formula  space group  system  method  remark  result
[SnCl(OH)$_{5}$]2- + Cl- + H+ = [SnCl$_{2}$(OH)$_{4}$]2- + H$_{2}$O (aqueous)  -  -  DLPNO-CCSD(T)/CBS//B3LYP-D4 plus ωB97M-V/SMD solvation with no outer waters and a literature proton hydration energy  not checked against measurements, and ωB97M-V/SMD's mean absolute error on binding constants is 8.1 log units  log K at 25 °C 15.0
non-crystalline In-Ga oxide of metal composition In:Ga = 2:1  -  Ga atom (bonded to 4 O; 3.79 Å from the defect) at interstitial H (charge -1; as a hydroxyl; nearest metals Ga at 2.4 Å, In at 2.7 Å, In at 2.8 Å, In at 2.8 Å and In at 3.2 Å)  r²SCAN  such values missed their lab check; a learned potential made the glass; it may ionize in a larger cell; metals trap two of the electrons, and in HSE06 such forms are almost never as stable as charge +1  ⁷¹Ga quadrupolar coupling constant C_Q 18.0 MHz; quadrupole asymmetry parameter η 0.81
first intermediate in the aqueous oxidation of the Si-Sn bond of Si(OH)3-SnH3 (a cluster model of SiGeSn) by H2O2  -  3 further explicit waters, etchant at 1 mol/L, multistep oxidation; at this point: adduct  B3LYP-D4/C-PCM  -  distance between the central Si and the leaving Sn 2.587 angstrom
amorphous mixed oxide of indium, gallium and zinc in the atomic proportions 2:1:2  -  O atom (bonded to 2 In and 1 Ga at 1.79 to 2.09 Å), quenched sample no. 4, free of defects  LAK on r2SCAN geometries  such values missed their lab check; a learned potential made the glass  C_Q (e²qQ/h) of ¹⁷O 4.80 MHz
C solute at the (11-22)[1-100] STGB in hcp Ru  -  interstitial site, solute coverage 4.23 atoms/nm²  r²SCAN  -  d$_{min}$(C-Ru) 2.07 angstrom; C solute Bader net charge -0.84 e; normal expansion relative to the clean grain boundary 0.16 angstrom
gas-phase dissociation InMe2(O2CH)⁺ → InMe2 + O2CH⁺ (rearranged)  -  -  ωB97M-V//ωB97X-D3(BJ)  not checked against measurements  reaction energy for dissociation at 0 K 3.31 eV
electron-impact ion-pair formation from gas-phase TeBr$_{2}$ giving TeBr⁺ and Br⁻  -  -  B2GP-PLYP-D3(BJ)//ωB97X-D3(BJ)  not checked against measurements  0 K thermochemical threshold energy 7.40 eV
the gas-phase reaction Ti(CH3CH(CH3)O)4 → Ti(CH3CH(CH3)O)3(CH3CHO) + CH3  -  -  r2SCAN-D4//PBE0-D3(BJ)  not checked against measurements  molar reaction enthalpy at 298 K 309.1 kJ/mol
non-crystalline In-Ga oxide of metal composition In:Ga = 3:1  -  O atom (bonded to 1 In and 2 Ga; 2.99 Å from the defect) at an O vacancy (charge 0; the missing O was bonded to 4 In; nearest metals In at 1.8 Å, In at 2.2 Å, In at 2.3 Å, In at 2.4 Å and Ga at 3.6 Å)  r²SCAN  not checked against measurements; a learned potential made the glass; with the core hole its sign may differ  initial-state O 1s binding energy relative to the average for oxygen in the defect-free film 0.23 eV; defect-induced initial-state shift in the O 1s binding energy of the same atom 0.10 eV
gaseous TaCl4(SMe)  -  -  PBE0-D3(BJ)  -  smallest Ta-Cl interatomic distance, central atom to ligand 2.274 angstrom; largest Ta-Cl separation between central Ta and a ligand Cl 2.308 angstrom; d_Ta-S (central atom-ligand bond) 2.342 angstrom; partial charge on the central Ta from IAO population analysis 1.23 e; central-atom Ta charge from Bader charge analysis 2.50 e
non-crystalline In-Zn oxide of metal composition In:Zn = 1:1  -  O atom (bonded to 3 In and 1 Zn; 3.87 Å from the defect) at interstitial H (charge -1; as a hydroxyl; nearest metals In at 2.6 Å, In at 2.6 Å, Zn at 2.7 Å, In at 2.7 Å and Zn at 2.7 Å)  LAK on r2SCAN geometries  such values missed their lab check; a learned potential made the glass; the structure isn't a minimum in HSE06; it may ionize in a larger cell; metals trap two of the electrons, and in HSE06 such forms are almost never as stable as charge +1; includes a lasting rearrangement of the glass  C_Q (e²qQ/h) of ¹⁷O 1.36 MHz
the gas-phase dissociation (COF)2 → FCO + FCO  -  parent molecule: oxalyl fluoride  ωB97M-V//ωB97X-D3(BJ)  not checked against measurements  ΔE$_{diss}$(0 K) 3.70 eV
Pt1 Si1  Pnma  (0 1 1) surface, outer planes as cut: Si2/Pt2/Pt2/Si2 at depths of 0.0/0.9/1.2/2.1 Å, axes: 5.7 × 3.6 × 6.0 Å  optB88-vdW//rev-vdW-DF2  not checked against measurements  surface energy 1.22 J m⁻²
Bi adsorbed on free-standing monolayer 1T-PtSe$_{2}$  -  -  HSE06  depends on the cell's size; not checked against measurements  binding energy of the free neutral atom to the sheet (positive if bound) 0.69 eV
Sn(NMe2)4 adsorbed on α-cristobalite SiO2(101) with 2.4 OSiMe3 and 2.4 OH per nm²  -  intact molecule, surface coverage 0.61 nm^-2  r2SCAN+rVV10  one of several forms of this termination; at best metastable, as a reacted form is lower in r2SCAN+rVV10  sum of the net atomic Bader charges over the adsorbate 0.07 e; change in vacuum level on adsorption -0.20 eV
gas-phase dissociation GaCl2(SMe)⁺ → GaCl(SMe) + Cl⁺  -  -  ωB97M-V//ωB97X-D3(BJ)  not checked against measurements  reaction energy for dissociation at 0 K 7.82 eV
N1 Ta2  P-31m  Ti replacing Ta ($\mathrm{Ti_{Ta}}$)  PBEsol on r2SCAN geometries  not checked against measurements  Ti impurity formation energy, referenced to bulk Ti and bulk Ta -0.88 eV
Si(100)-(2×1) with one OH and one H on each dimer, all OH on the same side of the dimer row  -  etch step (*Si)2(*SiH)Si(OH) + HF(g) + H2O(g) → (*Si)(*SiH)SiF(OH) + *SiH + H2O(g) (HF breaking the Si-Si back bond, with H2O as the proton's relay), 1.18 nm² supercell  transition-state theory on rev-vdW-DF2//r2SCAN+rVV10  r2SCAN+rVV10 missed its lab check on barriers; a higher saddle may lie on the way  base-10 logarithm of the forward rate constant in s⁻¹ at 25 °C, with the adsorbed state as the initial state -18.4; base-10 logarithm of the forward rate constant in s⁻¹ at 250 °C, with the adsorbed state as the initial state -5.2; base-10 logarithm of the forward rate constant in s⁻¹ at 600 °C, with the adsorbed state as the initial state 1.8
TiO$_{2}$ in the rutile structure with Ti partially replaced by Ca and Ta (1 and 2, respectively, in 8 formula units)  -  clamped single-domain crystal at 0 K, lowest-energy atomic arrangement found, optimized at zero stress, space group Cm, referred to ideal rutile axes a ≤ b  PBEsol  the same calculation in r2SCAN+rVV10 missed its lab check; the cell is polar, so this may be a frozen ferroelectric's response; undoped rutile TiO2 comes out much too soft  ΔD/(ε$_{0}$ ΔE) along b between E = ±1 MV/cm 105; induced polarization along b at 1 MV/cm (stiffer sense) 9.03 μC/cm2; stored energy density ∫E dP from 0 to 1 MV/cm along b, on the stiffer side of the P–E curve 4.36 J/cm³; electric-field-induced polarisation under 1 MV/cm in the more polarisable sense of the b axis 9.34 μC/cm2; stored energy density U under an electric field of 1 MV/cm in the more polarizable sense along b 4.49 J/cm³
bixbyite In$_{2}$O$_{3}$  -  Zn replacing In adjacent to the H interstitial ($\mathrm{Zn_{In}}$–$\mathrm{H_{i}}$), charge +1, spin 1/2, on the In site with 6 O at a mean 2.19 Å, about C1 symmetry, nucleus: O with 4 In at 2.14 to 2.29 Å, 2.66 Å from the atom with the most spin  DD-PBE0 on HSE06 geometries  -  isotropic part of the ¹⁷O hyperfine tensor -11.9 MHz; ¹⁷O axial hyperfine parameter b with A∥ = a + 2b -16.5 MHz; quadrupolar coupling constant χ of oxygen-17 -1.35 MHz; Voronoi spin population of the atom 0.093 electrons
L12 ScPd3  Pm-3m  (110) top surface, current along [001], single crystal with fully diffuse surfaces  r2SCAN + a Boltzmann size-effect model  not checked against measurements; its bulk resistivity comes from a calculation that missed its lab check  resistivity of a 5 nm wide square wire at 295 K 26.9 μΩ cm; resistivity of a 10 nm wide square wire at 295 K 18.8 μΩ cm; resistivity of a 20 nm wide square wire at 295 K 14.8 μΩ cm
gas-phase reaction Al(iPr-amd)(C2H5)2 → AlH(iPr-amd)(C2H5) + C2H4  -  iPr-amd: N,N'-diisopropylacetamidinate  r2SCAN-D4//PBE0-D3(BJ)  the same calculation in ωB97M-V missed its lab check  molar reaction enthalpy at 298 K 127.5 kJ/mol
gaseous C2F3Br⁺  -  doublet, cation of: bromotrifluoroethylene  ωB97X-D3(BJ)  -  energy of zero-point vibrations 0.557 eV; lowest harmonic vibrational wavenumber 119 1/cm; harmonic wavenumber of the highest-frequency mode 1655 1/cm
alpha-Al$_{2}$O$_{3}$  -  Rh interstitial ($\mathrm{Rh_{i}}$), total spin moment of 0 μB in the +3 charge state and 1 μB in the +2 charge state, with a metastable structure in the +2 charge state  HSE06  from an extrapolated curve; such barriers missed their lab check, and real ones can be far lower  classical activation energy for electron capture at charge +3, from the CC diagram 1.30 eV
gaseous Co(MeCp)(CO)  -  name: carbonyl(methylcyclopentadienyl)cobalt  binary-encounter-Bethe (BEB) theory on Hartree-Fock orbitals with an ωB97M-V threshold  not checked against measurements; Hartree-Fock's electronic state may differ from DFT's  total electron ionization cross section at 50 eV 16.2 Å²; total electron ionization cross section at 70 eV 17.6 Å²; total electron ionization cross section at 100 eV 17.7 Å²; total electron ionization cross section at 200 eV 14.8 Å²; total electron ionization cross section at 500 eV 9.13 Å²; total electron ionization cross section at 1000 eV 5.67 Å²
monoclinic HfO$_{2}$(010) film with W(110) top and bottom electrodes and 5.6 × 10¹⁴ cm⁻² of extra oxygen  -  W atom (bonded to 1 O at 2.17 Å and 10 W at 2.68 to 3.21 Å; bonded to the added O; 4.4 Å into the electrode from the electrode's outer plane) at interstitial O (3.5 Å into the electrode from the electrode's outer plane) in a stack  r2SCAN ΔSCF  atoms' shifts narrowly missed their lab check; one small model of the interface  W 4f core-level shift (CLS) referenced to the same atom in the defect-free cell 0.28 eV
an isolated pair of neutral Al and W atoms  -  lowest electronic state found, the interaction energy over the bare nuclei's repulsion  scalar-relativistic r2SCAN  not checked against measurements; lacks spin-orbit coupling, which matters here  V(r)/[Z₁Z₂e²/(4πε₀r)] at a separation of 0.9 Å 0.0116; V(r)/[Z₁Z₂e²/(4πε₀r)] at a separation of 1 Å 0.00828; V(r)/[Z₁Z₂e²/(4πε₀r)] at a separation of 1.1 Å 0.00586; V(r)/[Z₁Z₂e²/(4πε₀r)] at a separation of 1.2 Å 0.00411; V(r)/[Z₁Z₂e²/(4πε₀r)] at a separation of 1.3 Å 0.00289; V(r)/[Z₁Z₂e²/(4πε₀r)] at a separation of 1.4 Å 0.00203
4H-SiC  P6$_{3}$mc  O replacing C adjacent to a Si monovacancy ($\mathrm{O_{C}}$–$\mathrm{V_{Si}}$), 4H polytype, charge -2, on the Si site with 4 C at 1.88 to 1.89 Å and the C site with 4 Si at 1.88 to 1.90 Å, atom: Si with 1 O at 1.83 Å and 3 C at 1.85 to 1.87 Å, 1.8 Å from the defect  r²SCAN  -  Si Bader charge q (ground state) 2.80 e; Si Bader charge variation ΔQ with respect to the perfect lattice 0.06 e
the gas-phase reaction WCl5(OSiMe3) → WCl5 + OSiMe3  -  -  a collision-limit estimate on ωB97M(2)//PBE0-D3(BJ)  not checked against measurements; spin-orbit coupling is treated only roughly  upper bound on log10(k∞/s⁻¹) at 200 °C -18.7; upper bound on log10(k∞/s⁻¹) at 300 °C -12.0; upper bound on log10(k∞/s⁻¹) at 400 °C -7.3
gaseous C6H6  -  name: benzene  ωB97X-D3(BJ)  -  energy of zero-point vibrations 2.755 eV
amorphous In-Ga-Zn oxide (In:Ga:Zn = 2:1:1)  -  O atom (bonded to 1 In, 1 Ga and 1 Zn; to 2 In, 1 Ga and 1 Zn without the defect; 3.18 Å from the defect) at an O vacancy holding one H (charge +1; as H on metal; the missing O was bonded to 3 In and 1 Zn; nearest metals Zn at 1.9 Å, In at 2.2 Å, In at 2.4 Å, In at 2.6 Å and In at 3.5 Å)  LAK on r2SCAN geometries  such values missed their lab check; a learned potential made the glass  C_Q (e²qQ/h) of ¹⁷O 3.91 MHz
reaction Al(CH3)2(Cp)* → Al(CH3)(Cp)* + CH3* on Al/Sc-terminated Al3Sc(111)  -  -  rev-vdW-DF2  this method puts whole depositions too far uphill  ΔE$_{rxn}$ (species adsorbed separately) -0.05 eV